DFT results

Compound & System & Theory & Remark & Result \\
\hline
Mo(110), with half a layer of O in threefold hollows (2×1) & S atom (bonded to H and C, and to Mo of the surface) of intact adsorbed PhSH, coverage 0.89 per nm² & r²SCAN+rVV10 & - & bond distance R(S–H) 1.35 Å; bond distance R(S–C) 1.78 Å; r(S_ads–Mo_surf) 2.63 Å; z − z(top heavy atom of the adsorbate-free surface) 1.5 Å \\
α-cristobalite SiO2(101) slab with single (Q3) silanols at a coverage of 4.9 nm⁻² & S atom (in a molecule with no bond to the surface; bonded to H and C; accepting an H bond from O) of intact adsorbed HexSH, coverage 0.61 × 10¹⁴ cm⁻² & r²SCAN+rVV10 & - & bond distance R(S–H) 1.34 Å; bond distance R(S–C) 1.83 Å; H···acceptor distance of the hydrogen bond accepted from O 2.22 Å; z − z(top heavy atom of the adsorbate-free surface) 2.0 Å \\
clean Rh(111) & S atom (bonded to H and C, and to 2 Rh of the surface) of intact adsorbed BuSH, coverage 1.01 × 10¹⁴ cm⁻² & r²SCAN+rVV10 & at best metastable, as a reacted form is lower & bond distance R(S–H) 1.36 Å; bond distance R(S–C) 1.86 Å; distance from S to the nearest surface Rh atom 2.24 Å; maximum S–Rh bond distance to the substrate 2.25 Å; z − z(top heavy atom of the adsorbate-free surface) 1.9 Å \\
bare α-Al2O3(0001) & S atom (bonded to H and C, and to Al of the surface) of intact adsorbed MeSH, coverage 0.73 per nm² & r²SCAN+rVV10 & - & bond distance R(S–H) 1.35 Å; bond distance R(S–C) 1.82 Å; r(S_ads–Al_surf) 2.40 Å; z − z(top heavy atom of the adsorbate-free surface) 2.7 Å \\
Ir(111), with a quarter layer of O in fcc hollows (2×2) & S atom (bonded to H and C, and to Ir of the surface) of intact adsorbed EtSH, coverage 0.98 per nm² & r²SCAN+rVV10 & - & bond distance R(S–H) 1.35 Å; bond distance R(S–C) 1.83 Å; r(S_ads–Ir_surf) 2.32 Å; z − z(top heavy atom of the adsorbate-free surface) 1.2 Å \\
bare Pnma-NiSi(010) (shortest cell edge along b) & S atom (bonded to H and C, and to Ni of the surface) of intact adsorbed EtSH, coverage 0.89 × 10¹⁴ cm⁻² & r²SCAN+rVV10 & the thin slab distorts; the surface is metastable, as it has a lower form; at best metastable, as a reacted form is lower & bond distance R(S–H) 1.35 Å; bond distance R(S–C) 1.83 Å; r(S_ads–Ni_surf) 2.25 Å; z − z(top heavy atom of the adsorbate-free surface) 2.3 Å \\